crystal & symmetry & system & theory & remark & result \\
\hline
non-crystalline In-Ga oxide of metal composition In:Ga = 1:2 & - & H atom (neighbours In at 1.81 Å (which has 4 O), In at 1.86 Å (5 O); nearest O at 2.28 and 2.51 Å) at interstitial H (charge -1; as H on metal; nearest metals In at 1.8 Å, In at 1.9 Å, Ga at 2.6 Å, Ga at 3.0 Å and Ga at 3.1 Å) & HSE06 on r2SCAN geometries & such values missed their lab check, which had only other elements; a learned potential made the glass; usually not the lowest form at this charge; includes a lasting rearrangement of the glass & ²H NMR quadrupolar coupling parameter C_Q 0.071 MHz; η$_Q$ 0.20 \\
Se-site-doped 2H-MoSe$_2$ (P63/mmc) with an atomic ratio Sb/(Se + Sb) of 1% (3.2×10²⁰ cm⁻³) & - & bulk layered structure, periodically repeated neutral impurities, r2SCAN+rVV10 lattice of the pure host, spin-orbit coupling not included & LAK on r2SCAN+rVV10 geometries & not checked against measurements & ε$_v$ − ε$_F$ 0.160 eV; E$_{CBM}$ − E$_F$ 1.190 eV \\
Cl-terminated Si(100)-(2×1) (one Cl per dimer atom) & - & surface Cl atom (bonded to Ta of the adsorbate; 2.2 Å above the adsorbate-free surface's top heavy atom) beside reacted TaF5 (turned into ClF5Ta (with Cl from the slab, on Si)), θ = 0.85 nm⁻² & r2SCAN on r2SCAN+rVV10 geometries & other products may be lower & net Bader charge of the chlorine atom in the ground state -0.55 e; Q$_{Bader}$ of Cl (final state, incl. core-hole charge) 0.13 e \\
atomic Si adsorbed on Si-terminated NbSi2(10-12) precovered with 3.9 N per nm² & - & 1.53 nm² cell & optB88-vdW//rev-vdW-DF2 & the same calculation in rev-vdW-DF2 missed its lab check on clean surfaces; the surface itself rearranges; the layer rearranges into a lower form than its reference; the search may have missed a lower arrangement of the layer & E$_{form}$ using SiH$_4$ gas and H$_2$ gas as references 0.21 eV; adsorption energy relative to that on the clean surface (positive = destabilized) 0.46 eV \\
non-crystalline In-Zn oxide of metal composition In:Zn = 1:2 & - & Zn atom (with a share of the trapped electrons; neighbours O at 2.03, 2.09 and 2.11 Å; nearest metal Zn at 2.42 Å; 4.84 Å from the defect) at an O vacancy holding one H (charge -1; as H on metal; the missing O was bonded to 3 In and 2 Zn; nearest metals In at 1.8 Å, Zn at 2.1 Å, In at 2.3 Å, In at 2.8 Å and Zn at 2.9 Å) & HSE06 on r2SCAN geometries & such values missed their lab check; a learned potential made the glass; it may ionize in a larger cell; metals trap two of the electrons, and in HSE06 such forms are almost never as stable as charge +1 & QCC C_Q for Zn-67 17.1 MHz; η$_Q$ 0.73 \\
α-cristobalite SiO$_2$(101) surface with 4.9 single silanol groups per nm² & - & band of the antisymmetric C-H stretch of CH3 bonded to N (the higher in wavenumber of 2 such; 5 modes per cell) at the reacting site after the step O-SiMe3* + Sn(NMe2)4 → O-Sn(NMe2)3* + SiMe3(NMe2) (earlier: SiMe3(NMe2) binds at O-H and loses NMe2 as HNMe2), slab model with a cell area of 1.6 nm² & GGA-PBEsol & not checked against measurements; the product may have lower forms & IR intensity per cell with the field normal to the surface 8.8 km/mol \\
Si3≡Si• dangling bond near the HfO$_2$/Si(001) interface & - & 0.6 Å into the Si from interface 1, the upper (001) face of Si against HfO2, total charge 0, reaction: Si-H + HF → Si-F + H2 & HISS & one path at one site in one model; an end point may not be fully relaxed; more than one step, with one saddle converged; not checked against measurements & transition-state energy relative to the isolated neutral passivated site and gas-phase HF 1.64 eV \\
Ta(110) with 0.8 F/nm² on the terrace & - & etch step *Ta + *F → TaF(g) (the Ta is an adatom, and takes F from the terrace), in-plane supercell area: 1.23 nm2 & RPBE//r2SCAN+rVV10 & not checked against measurements; a higher saddle may lie on the way; its electronic state is in doubt & maximum energy climb along the path through desorption, from any state to a later one 5.23 eV \\
monoclinic ZrO2 & P21/c & As on Zr's site, net spin 0 μB at charge +1 and 1 μB at charge 0 & HSE & one charge is never the lowest (negative U); one vibration describes it poorly; the host also self-traps holes; such values missed their lab check & FWHM at 0 K of the luminescence from hole capture by a centre of charge 0 0.48 eV \\
amorphous HfO2 on amorphous InGa3Zn2O8 & - & O atom (bonded to 1 H at 1.00 Å and 3 Hf at 2.17 to 2.31 Å; bonded to the added H; 3.3 Å into the amorphous HfO2 from the interface) at an O vacancy with added 2 H (charge +4; 1.0 Å into the amorphous HfO2 from the interface) in a stack & PBEsol ΔSCF on HSE06 geometries & atoms' shifts narrowly missed their lab check; one small model of the interface; includes a wider rearrangement of the stack; the passivant doesn't stay bonded at the defect & core-level shift (CLS) of O 1s from its mean binding energy inside the pristine (defect-free) amorphous HfO$_2$ 1.81 eV; initial-state O 1s CLS vs. the mean line of the defect-free a-HfO$_2$ interior 1.23 eV; final-state term in ΔE$_B$(O 1s), taking the interior mean of the defect-free amorphous HfO$_2$ as zero 0.58 eV \\
O vacancy with added H and F near the interface of monoclinic HfO2(001) on amorphous SiO2 & - & 0.7 Å from interface 1 in m-HfO$_2$ & HSE & one site in one model; this method missed its lab check & Fermi-contact term A$_{iso}$ for Hf-177, atom of highest spin density, q = +1 -23.8 MHz \\
wurtzite GaN & P63mc & Al on Ga's site next to Si on Ga's site, charge +1, Cs symmetry, atom: the defect's Si, with 4 N as neighbours & r²SCAN & further local modes may be missing & highest single-atom vibrational wavenumber with all other atoms frozen 542 1/cm; middle principal Einstein frequency of the atom with the rest of the lattice held fixed 538 1/cm; single-atom vibrational frequency in the softest direction with all other atoms frozen 525 1/cm \\